| compound | symmetry | method | result |
|---|---|---|---|
| MoZn9 | P-3m1 | r²SCAN, quasi-harmonic to first order | average linear CTE at 300 K (r2SCAN) 17.9 ×10⁻⁶ K⁻¹; r2SCAN average linear TEC in the range 300–1000 K 18.5 ×10⁻⁶ K⁻¹; mode-averaged Grüneisen parameter at 300 K calculated with the r²SCAN functional 2.10; constant-volume thermal pressure coefficient at 300 K from the r2SCAN functional 5.87 MPa/K |
| Be1 Ca2 O7 Si2 | P-42<sub>1</sub>m | r²SCAN, quasi-harmonic to first order | average linear CTE at 300 K (r2SCAN) 7.9 ×10⁻⁶ K⁻¹; r2SCAN average linear TEC in the range 300–1000 K 9.6 ×10⁻⁶ K⁻¹; mode-averaged Grüneisen parameter at 300 K calculated with the r²SCAN functional 1.14; constant-volume thermal pressure coefficient at 300 K from the r2SCAN functional 2.69 MPa/K |
| Ba1 Bi1 Cl1 O2 | Cmcm | r²SCAN, quasi-harmonic to first order | average linear CTE at 300 K (r2SCAN) 20.1 ×10⁻⁶ K⁻¹; mode-averaged Grüneisen parameter at 300 K calculated with the r²SCAN functional 1.36 |
| rock-salt LaSb | Fm-3m | r²SCAN+rVV10, quasi-harmonic to first order | average linear CTE at 300 K (r2SCAN) 9.4 ×10⁻⁶ K⁻¹; r2SCAN average linear TEC in the range 300–1000 K 9.5 ×10⁻⁶ K⁻¹; mode-averaged Grüneisen parameter at 300 K calculated with the r²SCAN functional 1.37 |
| Al3 C4 Hf1 Sc1 | P6<sub>3</sub>mc | r²SCAN, quasi-harmonic to first order | average linear CTE at 300 K (r2SCAN) 6.9 ×10⁻⁶ K⁻¹; r2SCAN average linear TEC in the range 300–1000 K 8.4 ×10⁻⁶ K⁻¹; mode-averaged Grüneisen parameter at 300 K calculated with the r²SCAN functional 1.52; constant-volume thermal pressure coefficient at 300 K from the r2SCAN functional 3.77 MPa/K |
| Ca2 Mg1 N3 Ni3 | P-62m | r²SCAN, quasi-harmonic to first order | average linear CTE at 300 K (r2SCAN) 6.0 ×10⁻⁶ K⁻¹; r2SCAN average linear TEC in the range 300–1000 K 7.3 ×10⁻⁶ K⁻¹; mode-averaged Grüneisen parameter at 300 K calculated with the r²SCAN functional 0.70; constant-volume thermal pressure coefficient at 300 K from the r2SCAN functional 1.43 MPa/K |
| Hg1 Pb1 Sr1 | P6<sub>3</sub>mc | r²SCAN, quasi-harmonic to first order | average linear CTE at 300 K (r2SCAN) 25.5 ×10⁻⁶ K⁻¹; mode-averaged Grüneisen parameter at 300 K calculated with the r²SCAN functional 1.99 |
| Ni1 Si1 Ta1 | Pnma | r²SCAN, quasi-harmonic to first order | average linear CTE at 300 K (r2SCAN) 7.2 ×10⁻⁶ K⁻¹; r2SCAN average linear TEC in the range 300–1000 K 7.9 ×10⁻⁶ K⁻¹; mode-averaged Grüneisen parameter at 300 K calculated with the r²SCAN functional 1.80; constant-volume thermal pressure coefficient at 300 K from the r2SCAN functional 5.03 MPa/K |